Simulation summary

| Crystal | Symmetry | Method | Result |
|---|---|---|---|
| ScRuIrSn | F-43m, #216 | DFT (r2SCAN) | energy of formation -0.72 eV per atom |
| Ti2NbPt | P42/mmc, #131 | DFT (r2SCAN) | states at Fermi level with spin-orbit coupling 0.66 per eV per atom; cohesive energy with spin-orbit coupling 5.85 eV/atom |
| Cs2Ni2US4 | C2/m | DFT (r2SCAN) | states at Fermi level with spin-orbit coupling 0.50 per eV per atom |
| La6Au2PN | P21/c, #14 | r²SCAN+rVV10 | resistivity times mean free path along worst axis 39.3 ×10⁻¹⁶ Ω m² |